At the r2SCAN level, Th2TiWN6 (Fm-3m, cubic) shows an atomic volume of 12.4 Å3/atom.
According to r2SCAN, Ti6MnGe (C2/m, monoclinic) has a ΔH_f of -0.24 eV/atom.
At the r2SCAN level, Fe5B3 (I4/mcm, tetragonal) shows a D_calc of 7.22 g/cm3, an energy above the convex hull of competing phases of 12 meV per atom, a cohesive energy per atom of 5.48 eV/atom and a total DOS at the Fermi energy of 0.46 per eV per atom.
According to r2SCAN, ThFeCH (Pmmm, orthorhombic) has a theoretical energy band gap of 0.00 eV.